Simulation summary

At the vdW-DF-cx level, VTi₃Si₂Ge₂ (Pm) shows a mean density of states in a window of roughly ±0.2 eV centred on EF of 0.527 states/eV per atom.